Task: estimate the r2SCAN result for cubic Fe$_{8}$Ti$_{7}$Ce in Pm$\bar{3}$m, #221.
Answer: enthalpy of formation -0.10 eV per atom